Simulation summary

O vacancy with added N near the interface of orthorhombic HfO2(100) on amorphous SiO2, in o-HfO2, 0.7 Å away from interface 1 / HSE06 (remark: one site in one model; this method missed its lab check) / ε(+2/+1) above the valence band of orthorhombic-phase HfO2: 2.39 eV / ε(+1/0) above the valence band of orthorhombic-phase HfO2: 2.85 eV / ε(0/-1) above the valence band of orthorhombic-phase HfO2: 2.94 eV